First-principles data

At the r2SCAN on HSE06 geometries level, the Hfᵢ defect in c-Si (charge +2, spin 1, about C3v symmetry, nucleus: Si with 4 Si at 2.35 to 2.52 Å and 1 Hf at 2.78 Å, 2.78 Å from the atom with the most spin, mean of 3 alike) (remark: the ground state is unsure; the isotropic part lacks core polarization) shows an isotropic ²⁹Si hyperfine coupling a of 1.96 MHz and an axial ²⁹Si hyperfine coupling b (A∥ = a + 2b) of -2.43 MHz.

At the DD-PBE0 on HSE06 geometries level, a vacancy of Si next to interstitial O in β-Si3N4 (P63/m) (charge +3, spin 1/2, about C1 symmetry, nucleus: Si with 4 N at 1.72 to 1.83 Å, 2.74 Å from the atom with the most spin) (remark: the isotropic part lacks core polarization) shows an isotropic ²⁹Si hyperfine coupling a of -19.7 MHz and an axial ²⁹Si hyperfine coupling b (A∥ = a + 2b) of -2.79 MHz.